Calculated properties

At the DFT (r2SCAN) level, the (20-21) surface plane of Ag3O in P-31m, trigonal shows a surface energy per unit area of 1.0 J m⁻².

According to DFT (r2SCAN), the (001) surface plane of CsNaGe2O5 in P21/c, monoclinic has a surface energy per unit area of 0.3 J m⁻².

According to r2SCAN+rVV10, the (011) surface plane of Os3AsP5 in Pmn21, orthorhombic (remark: may be polar) has a surface energy per unit area of 2.3 J m⁻².

At the DFT-PBEsol level, the (110) surface of PdSn2 in Fm-3m shows a surface energy per unit area of 0.7 J m⁻².

According to r2SCAN+rVV10, the (011) surface plane of Cs2MgCl4 in Pnma, orthorhombic has a surface energy per unit area of 0.2 J m⁻².

At the r2SCAN+rVV10 level, the (0001) surface plane of KLa4Te5 in R-3m, rhombohedral shows a surface energy per unit area of 0.5 J m⁻².

According to DFT (r2SCAN), the (001) surface plane of LiBa24Sb6I29 in C2/m, monoclinic has a surface energy per unit area of 0.1 J m⁻².

According to DFT (r2SCAN), the (103) surface of CuNbS3 in Pnma has a surface energy per unit area of 0.3 J m⁻².

According to DFT (r2SCAN), the (110) surface plane of Zr2RuPd2 in I4/mmm, tetragonal has a surface energy per unit area of 1.7 J m⁻².

According to DFT-PBEsol, the (110) surface plane of Mo3N4 in Pm-3m, cubic (remark: perhaps lowered by a distortion) has a surface energy per unit area of 1.2 J m⁻².

At the DFT (LDA) level, the (11-21) surface plane of lanthanum pentanickel (LaNi5) in P6/mmm, hexagonal shows a surface energy per unit area of 2.1 J m⁻².

According to DFT (r2SCAN), the (021) surface of C49 HfSi2 in Cmcm has a surface energy per unit area of 1.4 J m⁻².

According to DFT (r2SCAN), the (10-2) surface plane of AuAl in P21/c, monoclinic has a surface energy per unit area of 0.6 J m⁻².

According to DFT (r2SCAN), the (110) surface of Mn5FeCo6 in Cmmm has a surface energy per unit area of 2.5 J m⁻².

According to DFT (r2SCAN), the (0001) surface plane of CaScO2 in R-3m, rhombohedral has a surface energy per unit area of 0.9 J m⁻².

According to DFT (r2SCAN), the (001) surface plane of TCP (Ca3(PO4)2) in P21/c, monoclinic has a surface energy per unit area of 0.7 J m⁻².

At the r2SCAN+rVV10 level, the (010) surface plane of aluminium telluride (Al2Te3) in Cc, monoclinic (remark: perhaps lowered by a distortion) shows a surface energy per unit area of 0.5 J m⁻².

At the DFT (r2SCAN) level, the (110) surface of KBiO(SO4) in I-4 shows a surface energy per unit area of 0.2 J m⁻².

At the DFT (r2SCAN) level, the (310) surface plane of antiperovskite Co3InN shows a surface energy per unit area of 1.5 J m⁻².

At the DFT (r2SCAN) level, the (110) surface plane of Sc5CoGa2 in Pbam, orthorhombic shows a surface energy per unit area of 1.4 J m⁻².